orthorhombic FeRu₃Zn₁₂ (#38) | HSE06 (remark: doubtful: it includes the strain energy of another functional's geometry) | enthalpy of mixing ΔH_mix from the I4/mmm end members RuZn₃ and FeZn₃ -43.49 meV per atom